First-principles data

## monoclinic hafnium dioxide, Fe_i
r2SCAN with HSE06 band edges results
remark: a lower state may be missing; such peaks were too low in GaN
photoluminescence peak energy for radiative recombination of a valence-band hole with the defect in charge state +1: 2.15 eV

## alpha-gallia, Fe_Ga
r2SCAN with HSE06 band edges results
remark: a charge may not be stable; such peaks were too low in GaN; this method missed its lab check on levels
emission maximum assuming radiative electron capture by a center of charge +1: 1.97 eV